- monoclinic MgSnO3 (P21/m): DFT-LDA lowest optical-branch frequency at the BZ center (negative for an imaginary mode) 92.71 cm⁻¹